Within DFT-r2SCAN, GdNiB<sub>4</sub> [Cmmm, orthorhombic] is found to have a density of 7.33 g/cm³, an energy above competing phases of 87 meV/atom, a cohesive energy of 6.10 eV/atom and a states at Fermi level of 0.30 per eV per atom.
Within r²SCAN+U, FeCrO(PO<sub>4</sub>) [C2/c, monoclinic] is found to have a largest altermagnetic splitting of 0.61 eV, a mean altermagnetic splitting of 0.088 eV and a lead of the best altermagnetic order over the best other of 15.3 meV per magnetic atom.
KMnAs [P4/nmm] was studied in DFT-r2SCAN, where its magnetic moment equals 0.0 μB per atom.
Within DFT-HSE06, NbS<sub>2</sub>IBr [P-1, triclinic] is found to have a calculated band gap of 2.3 eV.
SrIr2GeSi [P4/nmm] (no spin) was studied in DFT-r2SCAN, where its calculated band gap equals 0.0 eV.
Within r²SCAN+U, CuFeO(PO<sub>4</sub>) [C2/c, monoclinic] is found to have a calculated band gap of 1.6 eV.
KBiTe<sub>2</sub> [R-3m, rhombohedral] was studied in DFT-r2SCAN, where its electronic permittivity by r2SCAN equals 10.12.
Within r²SCAN+rVV10, CaSn<sub>2</sub>Se<sub>3</sub> [P-3m1, trigonal] is found to have a formation energy of -1.0 eV per atom.